DFT results

## gaseous Zn(NHtBu)⁺, singlet, cation of: (tert-butylamido)zinc
ωB97X-D3(BJ) results
remark: the ion is at best metastable
Zn–N interatomic distance: 1.845 Å

## gaseous Zn(NMe2)2, name: bis(dimethylamido)zinc
ωB97X-D3(BJ) results
Zn–N interatomic distance (central atom to ligand): 1.804 Å
nitrogen–zinc–nitrogen angle: 180 °

## gaseous Zn(NEt2)2
PBE0-D3(BJ) results
Zn-N bond distance, center to ligand: 1.801 Å
partial charge on the central Zn from IAO population analysis: 1.34 e
atoms-in-molecules (AIM) charge of the central Zn atom: 1.07 e

## gaseous Zn(NMe2)(OiPr)
PBE0-D3(BJ) results
Zn-N bond distance, center to ligand: 1.787 Å
Zn-O bond distance, center to ligand: 1.762 Å
partial charge on the central Zn from IAO population analysis: 1.37 e
atoms-in-molecules (AIM) charge of the central Zn atom: 1.14 e